Calculated properties

compound	space group	system	method	remark	mean magnitude of the group velocity on the Fermi surface [10⁵ m/s]
RuSi	No. 225	-	GW (G0W0 from PBEsol)	doubtful	3.330
L12 SnNi3	No. 221	+0.5% biaxial strain in the (001) plane	optB88-vdW	-	1.400